DFT results

At the r²SCAN+rVV10 level, ordered Ba3Sb0.5P1.5 (space group P2_1/m, no. 11) shows a P 3p electron count per atom (filled states) of 5.0 and a phosphorus 3p band centre (filled states only, valence band top at zero) of -1.16 eV.